Computed values

At the WC level, Mg3HfTi2Ir3Al3 (Imm2) (remark: doubtful: it includes the strain energy of another functional's geometry) shows a ΔHf of -0.63 eV per atom.

At the DFT-r2SCAN level, Ir3Al5 (P2/m) shows a ΔHf of -0.60 eV per atom.